DFT results

ScZr₇ in Immm by r²SCAN -> shear modulus μ 47.4 GPa, modulus of elasticity in tension 120 GPa, Poisson's coefficient ν 0.26, D_calc 6.04 g/cm^3, modulus of hydrostatic compression 84.8 GPa, A_U 0.30
LaRhAl₁₁ in C2/m by r²SCAN -> shear modulus μ 48.1 GPa, modulus of elasticity in tension 123 GPa, Poisson's coefficient ν 0.28, D_calc 4.01 g/cm^3, modulus of hydrostatic compression 92.6 GPa, A_U 0.54
Y4N3 in I4/mmm by r²SCAN -> shear modulus μ 96.1 GPa, modulus of elasticity in tension 232 GPa, Poisson's coefficient ν 0.21, D_calc 5.56 g/cm^3, modulus of hydrostatic compression 131 GPa, A_U 0.00
Sr₂Mg₃Rh₂ in C2/m by r²SCAN -> shear modulus μ 23.2 GPa, modulus of elasticity in tension 59.7 GPa, Poisson's coefficient ν 0.29, D_calc 4.48 g/cm^3, modulus of hydrostatic compression 45.8 GPa, A_U 0.75